First-principles data

BaMgZn₂Ga₂(11-20) (P-3m1), film 8.8 angstroms in thickness / HSE12s / electron work function 3.43 eV
Mg₄PbP₂As₂ (P4/mmm), Ge_As (4-fold site), site fraction 1/8 / PET-OMat-S (machine-learned potential) / energy of substitution 0.23 eV
Rh₃Pd(110) (P4/mmm), film 5.7 angstroms in thickness / HISS / theoretical band gap 0.00 eV
CuMnBr₆ (C2/m) / GAM / density of states within about 0.4 eV of the Fermi energy 0.800 states/eV per atom / spin polarization ratio near the Fermi energy 39.95 % / maximum local spin moment 3.534 Bohr magnetons